HSE06@PBE run on ilmenite NaBiO3 (space group R-3), +3.6% shear strain between [11-20] and [1-100] finished: calculated smallest direct gap = 2.653 eV
HSEsol run on Tl2MgZnH6 (space group Fm-3m), +2.4% biaxial strain in the (110) plane (remark: doubtful: the step to a band edge, which was taken from another method's bands, may not hold here) finished: calculated smallest direct gap = 1.488 eV